Calculated properties

Crystal & Case & Theory & Result \\
\hline
gaseous [Ge(OtBu)2]2 & - & PBE0-D3(BJ) & total dipole moment 0.01 D; HOMO level -5.86 eV; calculated E_LUMO − E_HOMO 5.39 eV; zero-point vibrational energy 1324.1 kJ mol⁻¹; standard molar entropy at 298 K 783 J/(mol K); wavenumber of the strongest IR-active mode in the harmonic approximation 1224 cm-1 \\
gaseous C4H14N2Si2 (SMILES CN(C)N1[SiH2]CC[SiH2]1) & from the crystal with space group P21/c, 4 formula units per primitive cell & rev-vdW-DF2 & dipole moment magnitude 0.59 D; lowest harmonic vibrational wavenumber 45 cm-1; mean Si-N bond length 1.750 Å; mean Si-C bond length 1.890 Å \\
isolated Fe⁰–Mo⁰ atom pair & lowest electronic state found, positive if the Mo end is positive & scalar-relativistic r2SCAN & μ at 0.25 Å separation -0.93 D; μ at 0.3 Å separation 4.25 D; μ at 0.35 Å separation 2.84 D; μ at 0.4 Å separation 1.41 D; μ at 0.45 Å separation 0.42 D; μ at 0.5 Å separation -0.46 D \\
gaseous GeCl4 & - & ωB97X-D3(BJ) & magnitude of the dipole moment 0.00 D \\
isolated Se⁰–Y⁰ atom pair & lowest electronic state found, positive if the Y end is positive & scalar-relativistic r2SCAN & μ at 2.2 Å separation 5.38 D \\
gaseous Mo(allyl) & name: (allyl)molybdenum & ωB97M-V without VV10//ωB97X-D3(BJ) & permanent electric dipole moment 3.38 D \\
gaseous Al(O)Me & name: methyloxoaluminium & ωB97M-V without VV10//ωB97X-D3(BJ) & permanent electric dipole moment 6.04 D \\
gaseous TiBr4 & name: titanium tetrabromide & ωB97M-V without VV10//ωB97X-D3(BJ) & permanent electric dipole moment 0.00 D \\
an isolated pair of neutral P and Lu atoms & lowest electronic state found, positive if the Lu end is positive & scalar-relativistic r2SCAN & μ at 1.2 Å separation 1.89 D; μ at 1.3 Å separation 0.47 D; μ at 1.4 Å separation -0.17 D; μ at 1.5 Å separation 0.42 D; μ at 1.6 Å separation 1.43 D; μ at 1.8 Å separation 3.53 D \\
gaseous SnHCl3 & name: trichlorohydridotin & ωB97M-V without VV10//ωB97X-D3(BJ) & permanent electric dipole moment 1.96 D \\
gaseous AlMeEt & name: ethyl(methyl)aluminium & ωB97M-V without VV10//ωB97X-D3(BJ) & permanent electric dipole moment 0.32 D \\
isolated He⁰–S⁰ atom pair & lowest electronic state found, positive if the S end is positive & scalar-relativistic r2SCAN & μ at 0.05 Å separation -0.33 D; μ at 0.07 Å separation -0.56 D; μ at 0.1 Å separation -0.81 D; μ at 0.125 Å separation -0.91 D; μ at 0.15 Å separation -0.92 D; μ at 0.2 Å separation -0.77 D \\
gaseous [MoH4]2 & - & PBE0-D3(BJ) & total dipole moment 0.90 D; HOMO level -7.06 eV; calculated E_LUMO − E_HOMO 3.95 eV; zero-point vibrational energy 143.6 kJ mol⁻¹; standard molar entropy at 298 K 341 J/(mol K); wavenumber of the strongest IR-active mode in the harmonic approximation 1816 cm-1 \\
isolated Ar⁰–Mn⁰ atom pair & lowest electronic state found, positive if the Mn end is positive & scalar-relativistic r2SCAN & μ at 0.5 Å separation -0.31 D; μ at 0.6 Å separation 1.85 D; μ at 0.7 Å separation 3.17 D; μ at 0.8 Å separation 2.45 D; μ at 0.9 Å separation 1.73 D; μ at 1 Å separation 0.61 D \\
gaseous Ni(CO)3(OH2) & name: aquatricarbonylnickel & ωB97M-V without VV10//ωB97X-D3(BJ) & permanent electric dipole moment 3.61 D \\
isolated Ti⁰–Mn⁰ atom pair & lowest electronic state found, positive if the Mn end is positive & scalar-relativistic r2SCAN & μ at 1.1 Å separation -2.34 D; μ at 1.2 Å separation -2.26 D; μ at 1.3 Å separation -2.03 D; μ at 1.4 Å separation -1.80 D; μ at 1.5 Å separation -1.68 D; μ at 1.6 Å separation -0.94 D \\
gaseous Hf(SiH3)Cl3 & - & PBE0-D3(BJ) & total dipole moment 0.63 D; HOMO level -7.77 eV; calculated E_LUMO − E_HOMO 5.34 eV; zero-point vibrational energy 71.6 kJ mol⁻¹; standard molar entropy at 298 K 410 J/(mol K); wavenumber of the strongest IR-active mode in the harmonic approximation 836 cm-1 \\
isolated B⁰–Cr⁰ atom pair & lowest electronic state found, positive if the Cr end is positive & scalar-relativistic r2SCAN & μ at 1.4 Å separation 4.75 D; μ at 1.5 Å separation 4.94 D; μ at 1.6 Å separation 1.89 D \\
gaseous SnCl4(SMe2) & name: tetrachloro(dimethyl sulfide)tin & ωB97M-V without VV10//ωB97X-D3(BJ) & permanent electric dipole moment 6.26 D \\
gaseous Mg(acac)2(AsH3) & acac: acetylacetonato & PBE0-D3(BJ) & total dipole moment 0.35 D; HOMO level -6.66 eV; calculated E_LUMO − E_HOMO 5.36 eV; zero-point vibrational energy 654.5 kJ mol⁻¹; standard molar entropy at 298 K 662 J/(mol K); wavenumber of the strongest IR-active mode in the harmonic approximation 1650 cm-1 \\
gaseous MoO2Cl2(thf) & thf: tetrahydrofuran & PBE0-D3(BJ) & total dipole moment 5.38 D; HOMO level -8.67 eV; calculated E_LUMO − E_HOMO 5.77 eV; zero-point vibrational energy 338.4 kJ mol⁻¹; standard molar entropy at 298 K 472 J/(mol K); wavenumber of the strongest IR-active mode in the harmonic approximation 1020 cm-1 \\
gaseous HfCp2Br2 & name: dibromobis(cyclopentadienyl)hafnium & ωB97M-V without VV10//ωB97X-D3(BJ) & permanent electric dipole moment 4.97 D \\
isolated Cd⁰–La⁰ atom pair & lowest electronic state found, positive if the La end is positive & scalar-relativistic r2SCAN & μ at 0.8 Å separation -1.58 D; μ at 0.9 Å separation 0.30 D; μ at 1 Å separation 2.27 D; μ at 1.1 Å separation 3.80 D; μ at 1.2 Å separation 5.22 D; μ at 1.3 Å separation 6.21 D \\
an isolated pair of neutral Se and I atoms & lowest electronic state found, positive if the I end is positive & scalar-relativistic r2SCAN & μ at 2.2 Å separation 0.86 D; μ at 2.4 Å separation 0.59 D \\
gaseous MnCp(NH2) & name: amido(cyclopentadienyl)manganese & ωB97M-V without VV10//ωB97X-D3(BJ) & permanent electric dipole moment 0.28 D \\
isolated Mo⁰–Os⁰ atom pair & lowest electronic state found, positive if the Os end is positive & scalar-relativistic r2SCAN & μ at 0.8 Å separation -2.12 D; μ at 0.9 Å separation -2.57 D; μ at 1 Å separation -2.71 D; μ at 1.1 Å separation -2.84 D; μ at 1.2 Å separation -1.94 D; μ at 1.3 Å separation -0.86 D \\
gaseous [TaMe5]2 & - & PBE0-D3(BJ) & total dipole moment 0.01 D; HOMO level -7.05 eV; calculated E_LUMO − E_HOMO 5.66 eV; zero-point vibrational energy 919.1 kJ mol⁻¹; standard molar entropy at 298 K 758 J/(mol K); wavenumber of the strongest IR-active mode in the harmonic approximation 3090 cm-1 \\
isolated Sc⁰–I⁰ atom pair & lowest electronic state found, positive if the I end is positive & scalar-relativistic r2SCAN & μ at 0.25 Å separation 0.66 D; μ at 0.3 Å separation 0.66 D; μ at 0.35 Å separation 1.18 D; μ at 0.4 Å separation -0.43 D; μ at 0.45 Å separation -2.84 D; μ at 0.5 Å separation -5.91 D \\
gaseous [TaF5]2 & name: tantalum pentafluoride dimer & ωB97M-V without VV10//ωB97X-D3(BJ) & permanent electric dipole moment 0.00 D \\
gaseous POBr3 & name: tribromooxophosphorus & ωB97M-V without VV10//ωB97X-D3(BJ) & permanent electric dipole moment 2.65 D \\
gaseous WO2Cl & - & ωB97X-D3(BJ) & magnitude of the dipole moment 2.35 D \\
gaseous Al(NEtMe)3 & name: tris(ethylmethylamido)aluminium & ωB97M-V without VV10//ωB97X-D3(BJ) & permanent electric dipole moment 0.05 D \\